First-principles data

compound & case & method & remark & lower limit of log10 of the uptake rate on Ru(0001) over that on H-terminated cristobalite (150 °C) & upper limit of log10 of the uptake rate on Ru(0001) over that on H-terminated cristobalite (150 °C) \\
\hline
bare Ru(0001) versus α-cristobalite SiO2(101) with 4.9 Si-H per nm² & initial uptake of (1-ethyl-1,4-cyclohexadiene)(ethylbenzene)ruthenium with no inhibitor, gas-phase precursor at a pressure of 10 Pa & transition-state theory on rev-vdW-DF2//r2SCAN+rVV10 (no better than guessing on published processes) & this method missed its lab check on sticking probabilities; first steps on ideal surfaces, not a film's selectivity; the limits are for a further step that takes 1 s or no time; this approach missed its lab check on selectivity; uptake on H-terminated cristobalite is rough; uptake on Ru(0001) may be too high & 16.1 & 17.2 \\